hybrid DFT (HSE06) gives a neutral Rh monovacancy (V_Rh) in perovskite-type BRh3Sc (35-atom simulation cell, with respect to the elemental phases) (remark: doubtful: it includes the strain energy of another functional's geometry) a formation energy of 1.6 eV.